Compound & Case & Theory & Remark & ⁶⁷Zn quadrupolar coupling constant C_Q [MHz] & Quadrupolar asymmetry parameter η$_{Q}$ \\
\hline
amorphous In-Zn oxide (In:Zn = 1:2) & Zn atom (bonded to 4 O; 3.30 Å from the defect) at an O vacancy holding one H (charge +1; as H on metal; the missing O was bonded to 3 In and 2 Zn; nearest metals Zn at 1.9 Å, In at 2.1 Å, In at 2.5 Å, In at 2.7 Å and Zn at 2.7 Å) & r²SCAN & such values missed their lab check; a learned potential made the glass & -8.8 & 0.64 \\